r2SCAN with a full core hole run on InGaZnO4 (amorphous), O atom (neighbours Ga at 1.85 Å (which has 4 O), Zn at 2.05 Å (4 O), Zn at 2.13 Å (5 O), In at 2.15 Å (5 O); 3.01 Å from the defect) at an O vacancy (charge 0; the missing O was bonded to 1 In, 1 Ga and 1 Zn; nearest metals Ga at 1.8 Å, In at 2.1 Å, Zn at 2.4 Å, Ga at 2.8 Å and Ga at 3.2 Å), convolved with a 1 eV broadening function, energies calibrated on the observed peak of ZnO (remark: such values missed their lab check; a learned potential made the glass; it may ionize in a larger cell) finished: rising-edge energy at 0.25 Mb in the O K-edge absorption spectrum = 532.52 eV, center of gravity of the O K-edge absorption from 528 to 548 eV = 538.63 eV, position of the 1st of 5 absorption peaks at the O K edge = 534.1 eV, O K-edge absorption peak energy (2nd of 5 peaks) = 535.5 eV, position of the 3rd of 5 oxygen K-edge X-ray absorption peaks = 538.0 eV, oxygen K-edge absorption peak energy (4th of 5 peaks) = 541.2 eV